{"compound": "FeIrRh3", "space_group": "Cm", "method": "HSE06", "remark": "not the ground state", "electronic DOS in a window of about ±0.4 eV centered on the Fermi energy [states/eV per atom]": 0.599, "spin polarization around the Fermi energy [%]": 6.35, "maximum local spin moment [μB]": 3.698, "enthalpy of mixing ΔH_mix from the I4/m end members FeIr4 and FeRh4 [meV atom⁻¹]": -5.449}
{"compound": "manganese distannide", "space_group": "I4/mcm", "method": "N12", "electronic DOS in a window of about ±0.4 eV centered on the Fermi energy [states/eV per atom]": 0.666, "spin polarization around the Fermi energy [%]": -26.43, "maximum local spin moment [μB]": 1.994, "experiment": "ordered moment = 2.33 μB (for Mn)"}
{"compound": "RuW2N3", "space_group": "R32", "method": "SCAN", "electronic DOS in a window of about ±0.4 eV centered on the Fermi energy [states/eV per atom]": 0.490}
{"compound": "TiV3Rh2Pt2", "space_group": "Fmmm", "method": "PBEsol", "electronic DOS in a window of about ±0.4 eV centered on the Fermi energy [states/eV per atom]": 0.979, "modulus of rigidity (Hill average) [GPa]": 116.2, "isotropic Young's modulus in the Voigt–Reuss–Hill (VRH) scheme [GPa]": 302.1, "highest zone-center phonon frequency of the computed cell [cm-1]": 306.6, "enthalpy of mixing ΔH_mix from the P4/mmm end members V2RhPt and Ti2RhPt [meV atom⁻¹]": 15.38, "Poisson's ratio from the Hill-averaged bulk and shear moduli": 0.299}
{"compound": "Sc3Se2S", "space_group": "Cmcm", "method": "r2SCAN-L", "electronic DOS in a window of about ±0.4 eV centered on the Fermi energy [states/eV per atom]": 0.672, "enthalpy of mixing ΔH_mix from the P63/mmc end members ScS and ScSe [meV atom⁻¹]": 8.426}
{"compound": "Hf2S", "space_group": "P-3m1", "method": "optPBE-vdW", "electronic DOS in a window of about ±0.4 eV centered on the Fermi energy [states/eV per atom]": 0.316}
{"compound": "Ru4Zr3Ge", "space_group": "Im-3m", "method": "HSE06", "electronic DOS in a window of about ±0.4 eV centered on the Fermi energy [states/eV per atom]": 0.120, "modulus of rigidity (Hill average) [GPa]": 109.3, "isotropic Young's modulus in the Voigt–Reuss–Hill (VRH) scheme [GPa]": 279.7, "highest zone-center phonon frequency of the computed cell [cm-1]": 262.9, "enthalpy of mixing ΔH_mix from the Pm-3m end members RuGe and RuZr [meV atom⁻¹]": -70.06, "Poisson's ratio from the Hill-averaged bulk and shear moduli": 0.279}
{"compound": "W3TiSe4Te4", "space_group": "Pmm2", "method": "rVV10", "electronic DOS in a window of about ±0.4 eV centered on the Fermi energy [states/eV per atom]": 0.429, "modulus of rigidity (Hill average) [GPa]": 25.64, "isotropic Young's modulus in the Voigt–Reuss–Hill (VRH) scheme [GPa]": 64.04, "Poisson's ratio from the Hill-averaged bulk and shear moduli": 0.249}